Calculations on the recoil ejection of Br from the surface of Si(111) with singly terminated top-layer atoms (2.6 per nm² carrying Br instead of H, any others keeping H) (4.817 eV Br recoil perpendicular to and away from the surface, outermost site, 1 Br–Si surface bond, cell area 1.15 nm², 0 K, one run) with r2SCAN molecular dynamics yield a force pulling the Br back (at 16.19 fs) of 2.31 eV/Å, a force pulling the Br back (at 33.79 fs) of 2.20 eV/Å, a force pulling the Br back (at 55.79 fs) of 1.86 eV/Å, a force pulling the Br back (at 82.19 fs) of 1.28 eV/Å and a force pulling the Br back (at 117.39 fs) of 0.35 eV/Å.

Calculations on one added water molecule (whole or as two hydroxyls) in amorphous In-Ga-Zn oxide (In:Ga:Zn = 4:2:3) (charge 0, as two hydroxyls, with O bonded to Zn at 2.00 Å, In at 2.28 Å, In at 2.30 Å, and O bonded to Ga at 1.92 Å, In at 2.25 Å) with r2SCAN meta-GGA (remark: a learned potential made the glass) yield a highest harmonic wavenumber of the defect's atoms, with the host held of 3708 cm-1 and a mean Bader charge of that O of -1.26 e.

Calculations on Pb-substituted polar orthorhombic ZrO₂ with Pb on 3.12% of cation sites and 1.56% of the O sites vacant to compensate it (cell relaxed to zero stress, single Zr₃₁PbO₆₃ SQS, all units switched together via the tetragonal structure) with DFT-LDA (remark: not checked against measurements) yield a switching barrier of 42.1 meV per formula unit, an energy of the reversed state relative to the start, with the dopants left in place of 36.0 meV per formula unit and a spontaneous polarization (half the charge switched along c) of 50.3 μC/cm².

With one-shot HSE06 on r2SCAN+rVV10 orbitals and geometries, we obtain for a free-standing (001) film of 6 cation layers cut from antipolar orthorhombic (Pbca) ZrO2 (indexed on a 10.1 × 5.3 × 5.1 Å cell, with 2 H2O taken up on each face per 53 Å² cell) (remark: not checked against measurements; sensitive to the arrangement of H; the k-mesh can miss a band edge) an ionisation energy (mean of both faces) of 7.19 eV, an electron affinity (mean of both faces) of 1.52 eV and a computed band gap (counting any surface states) of 5.7 eV.

Calculations on CCHCCHCO(a) → CHCCHC(a) + CO(a) on the rhodium (111) surface with harmonic transition-state theory on optB88-vdW//rev-vdW-DF2 (remark: the same calculation in rev-vdW-DF2 missed its lab check on barriers) yield a log10 of the forward rate constant in s⁻¹ (200 °C) of 6.4, a log10 of the forward rate constant in s⁻¹ (300 °C) of 7.8, a log10 of the forward rate constant in s⁻¹ (400 °C) of 8.8 and a log10 of the backward rate constant in s⁻¹ (300 °C, per site at unit coverages) of 1.6.

Calculations on a Ga atom (bonded to 4 O; 3.67 Å from the defect) at interstitial H (charge -1; as a hydroxyl; nearest metals Ga at 2.3 Å, Ga at 2.5 Å, Ga at 2.6 Å, Ga at 2.9 Å and Ga at 3.2 Å) in amorphous-phase Ga₂O₃ with r2SCAN meta-GGA (remark: such values missed their lab check; a learned potential made the glass; metals trap two of the electrons, and in HSE06 such forms are almost never as stable as charge +1; includes a lasting rearrangement of the glass; the sign means little, as η is near 1) yield a quadrupole coupling C_Q of ⁷¹Ga of 13.5 MHz and a field-gradient asymmetry η of 0.95.

With LAK on r2SCAN geometries, we obtain for an H atom (neighbours Zn at 1.67 Å (which has 4 O), Ga at 1.79 Å (4 O); nearest O at 2.38 and 2.45 Å) at an O vacancy holding two H (charge 0; as two H on metals; the missing O was bonded to 2 In and 2 Zn; nearest metals Zn at 1.8 Å, Zn at 2.0 Å, In at 2.2 Å, Ga at 3.4 Å and Ga at 3.5 Å) in InGaZnO₄ (amorphous, quench rate = 270 K/ps) (remark: such values missed their lab check, which had only other elements; a learned potential made the glass; includes a lasting rearrangement of the glass) a quadrupole coupling C_Q of ²H of 0.072 MHz and a field-gradient asymmetry η of 0.09.

Calculations on Fe on Si's site in 4H-SiC (space group P63mc) (4H polytype, charge -2, spin 2, on the hexagonal site of Si, about Cs symmetry, nucleus: Si with 4 C at 1.82 to 1.91 Å, 3.07 Å from the atom with the most spin, mean of 2 alike, the higher in isotropic coupling's size of 2 such) with HSE06 hybrid DFT (remark: sensitive to the k-mesh; the isotropic part lacks core polarization) yield a principal ²⁹Si hyperfine value (smallest in size) of -3.39 MHz, a principal ²⁹Si hyperfine value (middle in size) of -3.78 MHz and a principal ²⁹Si hyperfine value (largest in size) of -5.29 MHz.

With harmonic transition-state theory on rev-vdW-DF2, we obtain for the Langmuir–Hinshelwood step NH* + O* → OH* + N* on Si-terminated tetragonal WSi₂(112) (remark: this method missed its lab check on barriers) a log10 of the backward rate constant in s⁻¹ (300 °C, per site at unit coverages) of 7.1.

With r2SCAN+rVV10, we obtain for wurtzite GaN with Mg on 16.7% of the cation sites and Zr on 16.7% of the cation sites ((0001) film at -2% biaxial strain, one quasi-random Ga32Mg8Zr8N48 cell) a mean Bader charge of Ga of 1.65 e, a mean Bader charge of Mg of 1.69 e, a mean Bader charge of Zr of 2.28 e and a mean Bader charge of N of -1.76 e.

Calculations on Ta segregated at the Σ5 (310)[001] symmetric tilt grain boundary in fcc Cu (areal solute density 1/0.81 nm⁻²) with DFT (PBEsol) (remark: only its sign in r2SCAN was checked against measurements) yield a Rice-Wang change in the work of separation per solute atom (negative if embrittling) (solute left where the cleavage finds it) of 1.84 eV.

Calculations on H elimination from adsorbed cyclo[CH₂CH₂CH₂CHCH] to adsorbed cyclo[CH₂CH₂CHCHCH] plus adsorbed H on the Si-terminated NiSi₂(111) surface with harmonic transition-state theory on rev-vdW-DF2 (remark: this method missed its lab check on barriers) yield a log10 of the forward rate constant in s⁻¹ (200 °C) of 4.4, a log10 of the forward rate constant in s⁻¹ (300 °C) of 6.0, a log10 of the forward rate constant in s⁻¹ (400 °C) of 7.2, a log10 of the backward rate constant in s⁻¹ (300 °C, per site at unit coverages) of 7.0 and a log10 of the reaction probability per collision from the gas (300 °C) of -2.1.

With HSE06 ΔSCF, we obtain for a Si atom (bonded to 1 O at 1.64 Å and 3 Si at 2.38 to 2.47 Å; 1.3 Å from the defect's centre; 0.2 Å into the Si from the Si/SiO2 interface at the channel's lower face) at an O vacancy (charge 0; 0.9 Å into the amorphous SiO2 from the Si/SiO2 interface at the channel's lower face) in a stack of HfO2/SiO2 on Si(001) (remark: atoms' shifts narrowly missed their lab check; one small model of the interface; the frozen core made Si's shifts 12% too large in test molecules) a core-level Si 2p binding-energy shift (relative to the mean line inside the Si without the defect) of 1.15 eV.

Calculations on gaseous FeOF2 (name: difluorooxoiron) with CCSD(T)//ωB97X-D3(BJ) (remark: not checked against measurements; a ground state's spin is unsure) yield an adiabatic ionization energy of 11.81 eV.

With r2SCAN-D4//ωB97X-D3(BJ), we obtain for the gas-phase reaction e + SiHCl₃ → SiCl₃ + H⁺ + 2e (remark: not checked against measurements) a thermochemical threshold energy at 0 K of 17.28 eV.

With r2SCAN with HSE06 band edges, we obtain for the Y_Zr defect in HfZrO₄ (hafnium zirconate) (space group P2₁) (atomically ordered alloy) (remark: this method missed its lab check) a lowest stable charge of -1 e.